{"compound": "ordered Sn₀.₂₅Ge₀.₂₅Si₀.₅O₂", "space_group": "P2/m", "system": "neutral V_O (next to 2 Si), 48-atom simulation cell, with respect to the elemental phases", "method": "r2SCAN", "energy of formation [eV]": 4.45}
{"compound": "CdIn2Se4", "space_group": "Fmm2", "system": "Sn substituting for In (site 2 of 2), 1 in 8", "method": "PBEsol", "remark": "doubtful: it relaxed to a cell whose proportions differ from the given one's by over 8%", "substitution energy E_sub [eV]": 0.99}
{"compound": "ZrPdGe", "space_group": "Pnma", "method": "v2-sregTM", "computed electronic band gap [eV]": 0.00}
{"compound": "BaMgO₂", "space_group": "P3₁21", "method": "rigid-ion Morse (force field)", "mean atomic volume [Å³/atom]": 17.4}